{"formula": "trigonal Ga₂TaTi₃C₂", "sg": "No. 156", "xc": "r2SCAN", "resistivity–mean free path product along the worst axis [×10⁻¹⁶ Ω m²]": 28.4}
{"formula": "orthorhombic Mo₃TaB₂C₂", "sg": "No. 38", "xc": "r2SCAN", "ε″ (interband, 0.5 eV)": 75, "ε″ (interband, 0.75 eV)": 39, "ε″ (interband, 1 eV)": 33, "ε″ (interband, 1.25 eV)": 28, "ε″ (interband, 1.5 eV)": 27, "ε″ (interband, 2 eV)": 31}
{"formula": "La2Ag2Al", "sg": "C2/m", "xc": "r2SCAN", "average volume per atom [Å³/atom]": 26.2}
{"formula": "CaPd5P", "sg": "P4/mmm", "xc": "r2SCAN", "ε″ (interband, 3 eV)": 11, "ε″ (interband, 5 eV)": 6.8}